First-principles data

Ta2W2Mo2As5P (Cm) was studied in RPBE (remark: doubtful: it includes the strain energy of another functional's geometry), where its E_mix (ref. TaWMoP3 and TaWMoAs3, both Amm2) equals 10.60 meV atom⁻¹.